Computed values

Compound & Space group & Method & Computed band gap Eg [eV] \\
\hline
monoclinic Al1 In2 Sb1 Se6 & C2/c & HSE06 & 1.9 \\
monoclinic ordered ZrGe0.25Si0.75 & Pm & r2SCAN & 0.0 \\
triclinic Ba2CmMoO6 & P-1 & HSE06 & 1.2 \\
trigonal O6 Pt1 Rb1 Te1 & P312 & r2SCAN & 0.0 \\
rhombohedral Cs1 La1 S2 & R-3m & GW (G0W0 from r²SCAN) & 3.9 \\
monoclinic Cr1 Ni1 Se4 & P2/m & HSE06 & 0.0 \\
trigonal As1 Co1 Ir1 O6 & P-31c & HSE06 & 0.5 \\
tetragonal Ba3 O5 Sn1 & I4/mcm & GW (G0W0 from r²SCAN) & 3.5 \\
Rb2CeS2Cl2 & I4/mmm & HSE06 & 1.4 \\
Ba3Te2Se & Immm & HSE06 & 2.4 \\
Tutton's salt (NH4)2Mg(SO4)2·6H2O & - & HSE06 & 7.3 \\
malayaite (CaSnSiO5) & - & HSE06 & 5.3 \\